Compound & Functional & Formation energy relative to the atom in crystalline Si [eV] \\
\hline
Si hopping along Si²⁺-O-Si⁴⁺ at a Si(001)/SiO2 interface, model A (across 19: Si-O-Si 144°) & HSE06 (CP2K, on relaxed structures, arrangements: 3) & 4.31 \\